DFT results

| Compound | Symmetry | Case | Functional | Remark | Result |
|---|---|---|---|---|---|
| HfVO4 | P2_1, No. 4 | antiferromagnetic order between adjacent (010) planes | PBEsol | - | total magnetic moment per atom 0.1 μB/atom |
| PtCuAl2 | P2/m, No. 10 | - | EAM (force field) | doubtful: it relaxed to a cell whose proportions differ from the given one's by over 8%; without LO-TO splitting | highest phonon wavenumber at q = 0 (without LO–TO splitting) 349 cm^-1 |
| YCdInO4 | R3m, No. 160 | - | LDA | doubtful | hole effective mass mh* harmonically averaged over directions 1.868 m0 |
| Cs4CaMn3F12 | R-3m, No. 166 | - | PBE+U | - | highest spin moment of any atom 4.670 μB |
| VWO5 | Pmc2_1, No. 26 | - | PBEsol | - | mean atomic volume 16 Å³ per atom |
| hcp Ag | P63/mmc | - | SCC-DFTB (tight binding) | - | lowest zone-center optical phonon frequency (negative if imaginary) 39.56 cm^-1 |
| GaAlAsSb | Pmm2 | -2% biaxial strain in the (001) plane | SevenNet-0+D3(BJ) (machine-learned potential) | without LO-TO splitting | highest phonon wavenumber at q = 0 (without LO–TO splitting) 319 cm^-1 |
| PtCo3GeSi3 | Pm, No. 6 | +2.4% (001) biaxial strain | vdW-DF-cx | doubtful: it includes the strain energy of another functional's geometry | energy difference ΔE with respect to the unstrained lattice 15.89 meV per atom |